First-principles data

crystal, system, functional, remark, result
InGaZnO₄ in a low-density amorphous state at 5.53 g/cm³, "O atom (bonded to 1 Ga and 3 Zn at 1.92 to 2.08 Å), quenched structure 6, no defects", HSE06 on r2SCAN geometries, such values missed their lab check; a learned potential made the glass, ¹⁷O quadrupole coupling constant (C_Q) -1.87 MHz
trimethylsilylated α-cristobalite SiO₂(101) with 2.4 OSiMe3 and 2.4 OH per nm², "etch step (*O)Si(CH3)3 + FNO(g) → (*O)SiF(CH3)2 + CH3(NO)(g) (FNO replacing CH3), surface unit cell of 1.63 nm²", rev-vdW-DF2//r2SCAN+rVV10, not checked against measurements; a structure isn't fully relaxed, "ΔE from separated reactants to adsorbed products, prior to desorption -2.08 eV"